## intermetallic LiMnPd2 (Fm-3m)
DFT (r2SCAN) results
G-modulus: 47 GPa
Young's modulus of elasticity: 124 GPa